We ran LAK on r2SCAN geometries on an In atom (neighbours O at 2.06, 2.13, 2.15 and 2.23 Å; H at 1.93 Å; nearest metal Zn at 3.03 Å; 1.93 Å from the defect) at an O vacancy holding one H (charge 0; as H on metal; the missing O was bonded to 2 In and 2 Zn; nearest metals In at 2.0 Å, Zn at 2.1 Å, In at 2.2 Å, Zn at 2.2 Å and Zn at 3.5 Å) in amorphous multicomponent oxide with In, Ga and Zn cations in a mole ratio of 1:1:2 (remark: a learned potential made the glass; this form is never the stable one in HSE06) and found that its integrated s spin density within the atom's PAW sphere is 0.008 electrons, its np↑ − np↓ within the atomic PAW sphere is 0.010 electrons and its spin-up minus spin-down d occupation in the atom's PAW sphere is 0.004 electrons.
When an In atom (neighbours O at 2.08, 2.13, 2.13, 2.14 and 2.26 Å; nearest metal Zn at 3.15 Å; 5.05 Å from the defect) at an O vacancy holding one H (charge 0; as H on metal; the missing O was bonded to 2 In and 1 Zn; nearest metals In at 1.9 Å, Zn at 2.0 Å, In at 2.5 Å, Ga at 3.3 Å and In at 3.5 Å) in amorphous In-Ga-Zn oxide (In:Ga:Zn = 3:1:1) is calculated with r2SCAN (remark: a learned potential made the glass; it may ionize in a larger cell; this form is never the stable one in HSE06), the integrated s spin density within the atom's PAW sphere is 0.004 electrons, the np↑ − np↓ within the atomic PAW sphere is 0.001 electrons and the spin-up minus spin-down d occupation in the atom's PAW sphere is 0.000 electrons.
When an H atom (neighbours Zn at 1.58 Å (which has 2 O), Zn at 1.88 Å (4 O); nearest O at 2.47 and 2.62 Å) at an O vacancy with one H 2.3 Å away (charge 0; as H on metal; the missing O was bonded to 1 Ga and 2 Zn; the metals nearest to the vacant site are Ga at 1.6 Å, Zn at 2.0 Å, Zn at 2.7 Å, Ga at 3.0 Å and Ga at 3.7 Å) in underdense amorphous InGaZnO4 of density 5.53 g/cm³ is calculated with LAK on r2SCAN geometries (remark: a learned potential made the glass; the structure isn't a minimum in HSE06; it may ionize in a larger cell; this form is never the stable one in HSE06), the integrated s spin density within the atom's PAW sphere is 0.054 electrons.
We ran r2SCAN on a Ga atom (neighbours O at 1.85, 1.89, 1.92, 1.93 and 2.14 Å; nearest metal Ga at 2.90 Å; 6.91 Å from the defect) at an O vacancy holding one H (charge 0; as H on metal; the missing O was bonded to 2 Ga and 1 Zn; nearest metals Ga at 1.6 Å, Zn at 2.1 Å, Ga at 2.8 Å, Ga at 3.1 Å and Ga at 3.2 Å) in amorphous Ga-Zn oxide (Ga:Zn = 5:1) (remark: a learned potential made the glass; this form is never the stable one in HSE06) and found that its integrated s spin density within the atom's PAW sphere is 0.006 electrons, its np↑ − np↓ within the atomic PAW sphere is 0.004 electrons and its spin-up minus spin-down d occupation in the atom's PAW sphere is 0.001 electrons.
When an O atom (neighbours Ga at 1.88 Å (which has 3 O), Zn at 1.93 Å (4 O), Zn at 2.00 Å (5 O), Zn at 2.09 Å (4 O); 2.92 Å from the defect) at an O vacancy holding one H (charge 0; as H on metal; the missing O was bonded to 1 Ga and 2 Zn; nearest metals Zn at 1.7 Å, Ga at 1.9 Å, Zn at 2.3 Å, Zn at 3.2 Å and Zn at 3.4 Å) in amorphous ternary oxide containing gallium and zinc in a mole ratio of 1 to 2 is calculated with r2SCAN (remark: a learned potential made the glass; it may ionize in a larger cell; this form is never the stable one in HSE06), the integrated s spin density within the atom's PAW sphere is 0.007 electrons and the np↑ − np↓ within the atomic PAW sphere is 0.044 electrons.
We ran LAK on r2SCAN geometries on an O atom (neighbours Ga at 1.83 Å (which has 4 O), Ga at 1.84 Å (4 O), In at 2.16 Å (4 O); 3.11 Å from the defect) at an O vacancy holding one H (charge 0; as H on metal; the missing O was bonded to 1 In and 2 Ga; nearest metals Ga at 1.7 Å, In at 2.1 Å, Ga at 2.4 Å, In at 3.0 Å and Ga at 3.6 Å) in amorphous ternary oxide containing indium and gallium in a mole ratio of 1 to 2 (remark: a learned potential made the glass; it may ionize in a larger cell; this form is never the stable one in HSE06) and found that its integrated s spin density within the atom's PAW sphere is 0.006 electrons and its np↑ − np↓ within the atomic PAW sphere is 0.034 electrons.
We ran LAK on r2SCAN geometries on a Ga atom (neighbours O at 1.83, 1.85 and 1.86 Å; nearest metal Zn at 2.70 Å; 1.56 Å from the defect) with the most spin in its sphere at an O vacancy with one H 3.4 Å away (charge 0; as H on metal; the missing O was bonded to 1 Ga and 3 Zn; the metals nearest to the vacant site are Ga at 1.6 Å, Zn at 1.9 Å, Zn at 2.4 Å, Zn at 2.5 Å and Zn at 3.3 Å) in amorphous ternary oxide containing gallium and zinc in a mole ratio of 1 to 5 (remark: a learned potential made the glass; the structure isn't a minimum in HSE06; this form is never the stable one in HSE06) and found that its integrated s spin density within the atom's PAW sphere is 0.068 electrons, its np↑ − np↓ within the atomic PAW sphere is 0.105 electrons and its spin-up minus spin-down d occupation in the atom's PAW sphere is 0.010 electrons.
When an H atom (neighbours Ga at 1.62 Å (which has 3 O), In at 2.17 Å (5 O); nearest O at 2.66 and 2.78 Å) at an O vacancy holding one H (charge 0; as H on metal; the missing O was bonded to 1 In, 2 Ga and 1 Zn; nearest metals Ga at 1.8 Å, Ga at 2.2 Å, In at 2.4 Å, Zn at 2.9 Å and Ga at 3.6 Å) in amorphous multicomponent oxide with In, Ga and Zn cations in a mole ratio of 2:3:1 is calculated with HSE06 on r2SCAN geometries (remark: a learned potential made the glass; it may ionize in a larger cell; this form is never the stable one in HSE06), the integrated s spin density within the atom's PAW sphere is 0.001 electrons.